Simulation summary

polar orthorhombic (Pca21) HfO2 with Al on 3.12% of the cation sites and V on 3.12% of the cation sites, stress-free, one quasi-random Hf30AlVO64 cell, uniform polarization reversal through the tetragonal structure by DFT (PBEsol) (remark: the same calculation in r2SCAN+rVV10 missed its lab check; the tetragonal structure is distorted; real films switch at far lower fields) → intrinsic coercive field for forward switching, from the steepest slope of the energy path 13.0 MV/cm, intrinsic Ec from the steepest slope of the path (backward) 14.2 MV/cm
the fourth transition state in the aqueous cleavage of the Si-N bond of Si(NH2)F2-NHSiH3 (a cluster model of silicon nitride) by water (helped by NH3), 3 further explicit waters, etchant at 1 mol/L, associative path; at this point: H transfer by B3LYP-D4/C-PCM → distance between the central Si and the leaving N 1.828 angstrom, magnitude of the imaginary frequency ν‡ 541 cm-1
tetragonal germanium oxide, zinc substitutional on germanium, charge 0, spin 1, about Cs symmetry, nucleus: O with 2 Ge at 1.81 to 1.83 Å and 1 Zn at 1.95 Å, 4.04 Å from the atom with the most spin by r2SCAN on HSE06 geometries (remark: in a test radical the isotropic part was over 25% off the all-electron value) → ¹⁷O A_iso -12.7 MHz, anisotropic part b of the ¹⁷O hyperfine interaction (A∥ = a_iso + 2b) -7.91 MHz
non-crystalline In–Ga–Zn oxide with [In]:[Ga]:[Zn] = 1:2:1, In atom (bonded to 5 O; 3.01 Å from the defect) at interstitial H (charge -1; as H on metal; nearest metals Ga at 1.6 Å, Zn at 2.6 Å, Ga at 2.8 Å, Zn at 2.9 Å and In at 3.0 Å) by HSE06 on r2SCAN geometries (remark: such values missed their lab check, which had only other elements; a learned potential made the glass; usually not the lowest form at this charge; includes a lasting rearrangement of the glass) → ¹¹⁵In quadrupole coupling C_Q (eQV_zz/h) 468 MHz
additional O atom in a-Ni60Nb40, mean over cells by r2SCAN on a learned potential's geometries (remark: a learned potential made the glass; too high, as those sites weren't relaxed in DFT) → median site energy of the other sites relative to the most stable site 1.65 eV
reaction 3 Mo(C6H6)2(g) + SiHCl3(g) + H2(g) → Mo3Si(s) + 6 C6H6(g) + 3 HCl(g) by ωB97M(2) with measured sublimation enthalpies and rev-vdW-DF2's formation energy of the solid (remark: the same calculation in ωB97M-V missed its lab check) → reaction enthalpy at 298 K -2.88 eV
reactant complex of the gas-phase ligand exchange Ti(N(CH3)2)2Cl2 + Zn(C2H5)2 → Ti(N(CH3)2)2(C2H5)Cl + Zn(C2H5)Cl, singlet by ωB97X-D3(BJ) → Ti-Cl bond length (bond that breaks during the reaction) 2.24 angstrom, Mayer bond order (MBO) of the Ti–Cl bond cleaved during the reaction 1.02, Zn-C bond length (bond that breaks during the reaction) 1.98 angstrom, Mayer bond order (MBO) of the Zn–C bond cleaved during the reaction 0.97, Ti–C separation for the bond created by the reaction 3.69 angstrom, titanium-carbon bond order from Mayer analysis for the bond that the reaction forms 0.03
indium gallium oxide (amorphous, 2 In per 1 Ga), O atom (bonded to 3 In at 2.07 to 2.20 Å), defect-free, quenched sample 4 by HSE06 on r2SCAN geometries (remark: such values missed their lab check; a learned potential made the glass) → ¹⁷O NMR quadrupolar coupling parameter C_Q 2.76 MHz
distorted cubic TaN(100) without adsorbates, surface Ta atom (bonded to 5 N, and to Se of the adsorbate; 0.6 Å below the adsorbate-free surface's top heavy atom) beside reacted H2Se (split into HSe (on Ta) and H (on N)), coverage 0.65 per nm² by PBEsol ΔSCF on r2SCAN+rVV10 geometries (remark: its lab check passed, but had no case like this; the thin slab distorts; the surface is metastable, as it has a lower form; the slab is probably too thin, so it may be 0.4 eV off; its calibration, in a metal, may not carry over; other products may be lower) → Ta 4f7/2 binding energy (referenced to the Fermi level, calibrated to one measured line) 23.65 eV
bare Ir(111), ordered monolayer of the phosphonic acid C11H26NO3P (R-PO(OH)2 → RPO3H* + ½ H2, R = 11-aminoundecyl), 5.24 molecules per nm², 1 per cell by r2SCAN+rVV10 on rev-vdW-DF2 geometries (remark: not checked against measurements; a thicker slab probably binds a little more strongly) → ΔE_rxn per molecule (vs uncoated surface + gas, negative if favourable) -2.41 eV
pristine (001) surface of β-Mo2N, ordered monolayer of the carboxylic acid C5H10O2 (R-COOH → RCOO* + ½ H2, R = butyl), 5.54 molecules per nm², 1 per cell by BEEF-vdW on rev-vdW-DF2 geometries (remark: not checked against measurements; r2SCAN+rVV10's magnetism here may be an artefact; the uncoated surface has a lower, rebuilt form) → ΔE_rxn per molecule (vs uncoated surface + gas, negative if favourable) -2.26 eV
hydroxylated α-cristobalite SiO2(101) (single silanols, 4.9 OH/nm²), reaction O-SiH(NMe2)(OH)* + H2O → O-SiH(OH)2* + HNMe2 (co-reactant's ligand exchange; following O-H* + SiH(NMe2)3 → O-SiH(NMe2)2* + HNMe2 and then O-SiH(NMe2)2* + H2O → O-SiH(NMe2)(OH)* + HNMe2; the grafted Si is bonded to one O of the surface), 1.63 nm² cell by transition-state theory on HSE06-D3(BJ)//r2SCAN+rVV10 with a CCSD(T) cluster correction (remark: r2SCAN+rVV10 missed its lab check on barriers; a higher saddle may lie on the way) → base-10 log of the elementary-step rate constant, in s⁻¹, from the adsorbed initial state at 300 °C 4.0, base-10 log of the elementary-step rate constant, in s⁻¹, from the adsorbed initial state at 400 °C 5.2
CN* ⟶ C* + N* on NiAl(100) with Al termination by harmonic transition-state theory on rev-vdW-DF2 (remark: this method missed its lab check on barriers) → 200 °C forward rate constant, log10(k/s⁻¹) -4.3, 300 °C forward rate constant, log10(k/s⁻¹) -1.2, 400 °C forward rate constant, log10(k/s⁻¹) 0.9, common logarithm of the rate constant of the back reaction in s⁻¹ per site, at 300 °C and unit coverages -11.4
clean Mo(110), Hf atom (bonded to 3 N and C, and to 3 Mo of the surface) of intact adsorbed HfCp(NMe2)3, coverage 0.89 per nm² by r2SCAN+rVV10 (remark: partly dissociated, with a bond stretched by over 18%) → d_min(Hf–N) 2.04 angstrom, maximum Hf–N bond length 2.24 angstrom, bond length d(Hf-C) 2.88 angstrom, minimum Hf–Mo bond distance to the substrate 3.03 angstrom, longest Hf–Mo(surf) bond length 3.23 angstrom, height h above the top non-H atom of the adsorbate-free slab 2.6 angstrom
NaCl-type Al0.75Sc0.25N with 4.17% Zn and 4.17% Hf substitution on the cation sublattice, stress-free, one quasi-random Al32Sc12Hf2Zn2N48 cell by DFT (PBEsol) (remark: the same calculation in r2SCAN+rVV10 missed its lab check) → E − Ewz 71.9 meV per formula unit
an extra Zn atom in amorphous Si2N2O, charge +1, Fermi level at mid-gap, mean over cells' lowest sites by r2SCAN+rVV10 on r2SCAN geometries (remark: not checked against measurements; a learned potential made the glass; the guest binds to a flaw of the glass in some cells) → solution energy relative to bulk Zn 1.86 eV, E_sol (ref. free Zn atom) 0.18 eV
amorphous-phase InGaZnO4, O atom (bonded to 4 Zn; 2.85 Å from the defect) at an O vacancy with one H 2.2 Å away (charge -1; as H on metal; the missing O was bonded to 1 Ga and 2 Zn; the metals nearest to the vacant site are Zn at 1.6 Å, Ga at 1.7 Å, Zn at 1.7 Å, Zn at 2.7 Å and Zn at 3.3 Å) by LAK on r2SCAN geometries (remark: such values missed their lab check; a learned potential made the glass; it may ionize in a larger cell; metals trap two of the electrons, and in HSE06 such forms are almost never as stable as charge +1) → ¹⁷O NMR quadrupolar coupling parameter C_Q -1.36 MHz
aluminum arsenide (AlAs) (F-43m, cubic), Fe_Al at the As core of the 90° Shockley partial dislocation, Burgers vector 1/6⟨112⟩, line along ⟨110⟩, glide plane (111), core structure: glide set, with the double-period reconstruction, one defect per 16.1 Å of line by HSE06 on r2SCAN geometries (remark: the same calculation in r2SCAN missed its lab check in Si; includes the potential of a charged line, which depends on the cell) → dislocation binding energy for a Fermi level 0.77 eV above the valence band maximum, positive if attractive 0.79 eV, dislocation binding energy for a Fermi level 1.45 eV above the valence band maximum, positive if attractive 0.84 eV
P42/nmc Hf0.5Zr0.5O2 containing 6.25 cation% Si and non-compensating O vacancies on 1.56% of the O sublattice, stress-free, one quasi-random Hf15Zr15Si2O63 cell by r2SCAN meta-GGA (remark: the same calculation in r2SCAN+rVV10 missed its lab check; the tetragonal cell is distorted, and is tetragonal only on average) → total energy relative to the ferroelectric orthorhombic phase (Pca21) -12.7 meV per formula unit
2H-tungsten diselenide, tungsten monovacancy, net spin 2 μB at charge 0 and 3 μB at charge -1, in a metastable form at charge 0 by r2SCAN + one-dimensional multiphonon theory with HSE06 coupling (remark: the spin is unsure; the carrier changes its orbital on the way; from an extrapolated curve; other routes probably dominate; such values missed their lab check badly, and real capture can be far faster) → hole-capture cross section of the -1 charge state at 300 K, direct multiphonon process 1.8e-16 cm²
HZO (HfZrO4) (Pc, monoclinic), pair made of a zirconium monovacancy and a tungsten substitutional on hafnium, polar orthorhombic phase, Hf and Zr in alternate (001) planes, charge -1, spin 1/2, about C1 symmetry, nucleus: O with 1 Hf at 2.12 Å, 1 Zr at 2.13 Å and 1 O at 2.22 Å, with the most spin by r2SCAN on HSE06 geometries (remark: this charge is never the stable one) → ¹⁷O quadrupolar coupling constant CQ -12.8 MHz, site spin magnetisation (Voronoi-cell integration) 0.778 electrons
cubic zinc-blende Al0.75Sc0.25N with 8.33% of the cations substituted by Mg and 8.33% by Ti, stress-free, one quasi-random Al28Sc12Ti4Mg4N48 cell by DFT (PBEsol) (remark: not checked against measurements) → E − Ewz 107.7 meV per formula unit
non-crystalline In–Ga–Zn oxide with [In]:[Ga]:[Zn] = 2:3:1, O atom (neighbours Zn at 1.96 Å (which has 4 O), Ga at 2.03 Å (5 O), In at 2.11 Å (6 O), In at 2.33 Å (6 O)), defect-free, quenched sample 6, 1 eV broadening, energy scale calibrated to ZnO's measured peak by r2SCAN with half a core hole (remark: such values missed their lab check; a learned potential made the glass) → rising-edge energy at 0.25 Mb in the O K-edge absorption spectrum 531.83 eV, centroid energy of the O K-edge absorption spectrum between 528 and 548 eV 538.73 eV, position of the 1st of 4 absorption peaks at the O K edge 534.2 eV, energy of the 2nd of 4 maxima in the oxygen K-edge X-ray absorption spectrum 536.6 eV, oxygen K-edge NEXAFS peak position (3rd peak out of 4) 540.1 eV, energy of the 4th of 4 peaks in the oxygen K-edge X-ray absorption spectrum 546.4 eV
monoclinic ZrO2 (P21/c), F on O's site next to Ga on Zr's site, charge -1, spin 1/2, on the O site with 3 Zr at a mean 2.09 Å, about C1 symmetry, nucleus: O with 3 Zr at 2.10 to 2.20 Å and 1 Ga at 2.27 Å, 2.27 Å from the atom with the most spin by PBEsol on HSE06 geometries (remark: this charge is never the stable one; the sign means little, as η is near 1) → ¹⁷O quadrupolar coupling constant CQ 0.82 MHz
structurally rearranged model of a-Si3N4 with F and NH species, one impact of a neutral 50 eV Ar atom, incident at 30° from the normal, on a line that passes 1.59 Å from H 1.0 Å below the top and 1.66 Å from N 1.8 Å below the top, slab at 0 K by r2SCAN molecular dynamics (remark: the slab is thin for this impact; one trajectory, not a mean; a learned potential made the glass) → largest depth attained by Ar along the inward normal from the uppermost host atom (negative above it) 2.26 angstrom
gas-phase dissociation SbCl3(PMe3) → SbCl3 + PMe3 by ωB97M-V//ωB97X-D3(BJ) (remark: not checked against measurements) → bond dissociation energy at 0 K 0.56 eV
the reaction Rh(Me-amd)(CO)2* → Rh(CO)2* + Me-amd* on Rh(111) precovered with 23.5 B per nm², 1.57 nm² cell, Me-amd: N,N'-dimethylacetamidinate by harmonic transition-state theory on RPBE//rev-vdW-DF2 (remark: the surface itself rearranges; an adsorbed state may be short-lived; the layer has a lower arrangement that the search missed; the search may have missed a lower arrangement of the layer; DFT didn't follow the whole path; may be too fast, as any rise to the separated fragments isn't counted) → 200 °C forward rate constant, log10(k/s⁻¹) 13.0, 300 °C forward rate constant, log10(k/s⁻¹) 13.1, 400 °C forward rate constant, log10(k/s⁻¹) 13.1
wurtzite aluminum nitride (P6_3mc, hexagonal), pair made of the hydrogen interstitial and a calcium substitutional on aluminum, charge +1, spin 1/2, about C1 symmetry, nucleus: Al with 4 N at 1.85 to 1.91 Å, 1.91 Å from the atom with the most spin by HSE06 hybrid DFT (remark: the isotropic part lacks core polarization) → isotropic component of the aluminum-27 hyperfine interaction -28.1 MHz, axial part b of the aluminum-27 hyperfine interaction (A∥ = A_iso + 2b) 0.90 MHz
intermediate in the aqueous cleavage of the Si-O bond of Si(OH)-O at a corner of the cube Si8O12, whose other corners bear H (a cluster model of SiO2) by HF with H3O⁺, 3 further explicit waters, etchant at 1 mol/L, its parts already together, associative path; at this point: adduct by B3LYP-D4/C-PCM → distance between the central Si and the leaving O 1.657 angstrom, d(Si–F) of the new bond 1.780 angstrom, entering group–reaction centre–leaving group bond angle 88 degrees
C (Fd-3m), interstitial C at the Lomer edge dislocation, Burgers vector 1/2⟨110⟩, line along ⟨110⟩, glide plane (001), core structure: 5/7 ring, one defect per 10.1 Å of line by r2SCAN meta-GGA (remark: the crystal between the cell's cores is strongly sheared) → defect-induced volume change upon relaxation in the bulk, charge 0 10.9 Å3
the reaction CH2C(CH2)NCHCH* → CH2C(CH2)N* + C2H2* on Ni/Si-terminated NiSi(010) (axes b < a < c) by harmonic transition-state theory on r2SCAN+rVV10//rev-vdW-DF2 (remark: the same calculation in rev-vdW-DF2 missed its lab check on barriers) → 200 °C forward rate constant, log10(k/s⁻¹) 4.5, 300 °C forward rate constant, log10(k/s⁻¹) 5.9, 400 °C forward rate constant, log10(k/s⁻¹) 6.9, common logarithm of the rate constant of the back reaction in s⁻¹ per site, at 300 °C and unit coverages 3.5
non-crystalline In–Ga–Zn oxide with [In]:[Ga]:[Zn] = 1:3:2, Zn atom (bonded to 4 O; to 5 O without the defect; 3.35 Å from the defect) at an O vacancy holding two H (charge 0; as two H on metals; the missing O was bonded to 2 Ga and 2 Zn; nearest metals Zn at 1.9 Å, Ga at 2.0 Å, Ga at 2.1 Å, Zn at 2.4 Å and Zn at 3.4 Å) by r2SCAN meta-GGA (remark: such values missed their lab check; a learned potential made the glass; the sign means little, as η is near 1) → ⁶⁷Zn NQCC (C_Q) -7.1 MHz, asymmetry parameter η of the electric field gradient tensor 0.90